DFT results

When Bi7Zn16GaV8O48 [No. 1] is calculated with r²SCAN, the bulk modulus is 78 GPa.
When a neutral S monovacancy in In2GeS [No. 122] (in the sulfur-rich limit) is calculated with r²SCAN+rVV10, the energy of formation is 2.90 eV.
When LiGe2VO6 [No. 15] is calculated with r²SCAN+U, the total magnetic moment per atom is 0.00 μB per atom.
We ran r²SCAN on BaLa2O2 [No. 139] and found that its mass per unit volume is 4.37 g cm⁻³, its E_compound − E_competing phases is 28 meV per atom, its cohesive energy per atom is 5.54 eV atom⁻¹ and its density of states at the Fermi energy is 0.49 per eV per atom.
We ran r²SCAN on delafossite CuGaO2 [R-3m] and found that its hole effective mass in the heaviest direction is 4.29 mₑ, its splitting between the top two valence bands at the VBM is 1.00 eV, its minimum splitting between the top two valence bands near the VBM is 0.71 eV and its splitting between the spin-up and spin-down valence band maxima is 0.00 eV.
When strontium phosphide [No. 122] is calculated with r²SCAN+rVV10, the total magnetic moment per atom is 0.00 μB per atom.
We ran r²SCANh on TlMg24Al15N32 [P1] (no spin) and found that its mass per unit volume is 3.48 g cm⁻³.
When HfTaCN [No. 123] is calculated with r²SCAN, the G-modulus is 197 GPa and the Young's modulus E is 486 GPa.
When ZnBe3Te4 [P-43m] is calculated with r²SCAN with spin-orbit coupling, the r²SCAN valence-band split-off gap Δso is 0.897 eV, the r2SCAN spin splitting at the valence band maximum is 0.000 meV, the spin splitting at the bottom of the conduction band with the r2SCAN meta-GGA is 0.000 meV, the linear-in-k spin-splitting parameter of the conduction band edge from r²SCAN is 0.00 eV Å and the Rashba-like share of the spin pattern at the bottom of the conduction band (r2SCAN meta-GGA) is 0.00 %.
When InGa2N3 [No. 36] is calculated with G0W0 with spin-orbit coupling, the computed band gap Eg is 2.28 eV.
We ran r²SCAN on Ba2BiInS5 [No. 36] and found that its hydrogenic donor ionization energy ED is 11.8 meV, its orbit radius of a donor electron in the hydrogenic model is 25.7 angstrom and its ε_static (point-charge screening) is 24.2.
When LaMn2B6 [No. 71] (spin-paired calculation) is calculated with r²SCAN, the cell volume per atom is 9.3 Å³ per atom.
When the (21-30) surface of SrIn2P2 [P63/mmc] is calculated with r²SCAN+rVV10, the surface energy is 0.94 J m⁻².
We ran r²SCANh on PbSi53 [No. 216] and found that its cell volume per atom is 20.4 Å³ per atom.
When the (10-11) surface of HfZr3C2 [R-3m] is calculated with r²SCAN, the surface energy is 2.31 J m⁻².
We ran HSE06+D3 on Ag2TeO3 [P21/c] and found that its computed min. direct gap is 3.34 eV, its computed SOC-corrected band gap is 3.19 eV, its mass per unit volume is 7.42 g cm⁻³ and its E_compound − E_competing phases is 66 meV per atom.
We ran r²SCAN+U on magnetoplumbite-type barium ferrite and found that its O vacancy formation energy E_vac at the surface is 0.87 eV.
When Cd in an interstitial position in Nb3Si [No. 82] is calculated with r²SCAN (remark: with the framework broken), the single-atom cadmium binding energy in the host is -4.56 eV.
When the (100) surface of Ta6AlSb [Pm-3] (slab: large) is calculated with r²SCAN, the adsorption energy E_ads of O at the r2SCAN level is -3.228 eV.
When chalcopyrite AIS(110) surface [No. 122] is calculated with r²SCAN (remark: on (110), next to In and S), the r²SCAN barrier height ΔE‡ for dissociating adsorbed H2 is 1.03 eV, the r²SCAN barrier height Eb for dissociative chemisorption of gaseous H2 is 0.963 eV, the energy of dissociatively adsorbed H2 with adjacent fragments, using the r²SCAN functional is -0.14 eV and the energy of the H2 dissociation transition state with the r2SCAN functional is 0.96 eV.
When CaCu3Al2(11-21) surface [No. 191] is calculated with r²SCAN, the surface energy is 1.23 J m⁻².
We ran r²SCAN on LiCuFeO4 [No. 74] and found that its mass per unit volume is 4.41 g cm⁻³, its E_compound − E_competing phases is 4 meV per atom and its cohesive energy per atom is 4.42 eV atom⁻¹.
When PdBe3(112) surface [No. 139] is calculated with r²SCAN (remark: on (112), O next to Be, H to Be and Pd), the energy of dissociatively adsorbed H2O with adjacent fragments, using the r²SCAN functional is -2.35 eV.
We ran r²SCAN on BaAg2Te2 [Pnma] and found that its ΔEf is -0.93 eV atom⁻¹.
We ran r²SCAN+rVV10 on GeAs4Se7 [P-3m1] and found that its bulk modulus is 42 GPa.
We ran r²SCAN on calcium orthovanadate [No. 15] and found that its total magnetic moment per atom is 0.00 μB per atom.
When Zn4(P2S6)3 [No. 12] is calculated with HSE06+D3, the ΔEf is -0.43 eV atom⁻¹.
When Ga (Cmce) is measured, the mean surface energy is 0.77 J/m² (293 K). We ran r²SCAN+rVV10 on gallium-I(001) surface and found that its surface energy is 0.93 J m⁻².
When Sc11Ga20WO48 [No. 22] is calculated with r²SCAN, the bulk modulus is 183 GPa.
We ran the study of adsorption in the RPA (on RPBE's orbitals and structures) on the (001) surface of Ru2Be2Al [I4/mmm] (sites: 2) and found that its RPA site-preference energy of CO (top minus best other site) is -0.44 eV.
When Pb2TeO5 [No. 15] is calculated with DD-r²SCANH with spin-orbit coupling, the minimum direct energy gap less the fundamental gap with the dielectric-dependent hybrid DD-r²SCANH is 0.29 eV.
When NiPdAl2(001) surface [No. 123] (spin-paired calculation) is calculated with r²SCAN, the surface energy is 1.95 J m⁻².